First-principles data

DFT-r2SCAN predicts that the zirconium germanide Zr<sub>2</sub>Ge (space group I4/mcm, no. 140) has an epitaxial strain on diamond(001) (best symmetry-preserving lattice match) of 24.5 %, a smallest supercell area lattice-matched to diamond(001) within 2% of 184 Å², an ε<sub>misfit</sub> for the best simple lattice match to diamond(001) without symmetry breaking of 24.5 % and a misfit strain for the best simple match to diamond(001) of 6.9 %.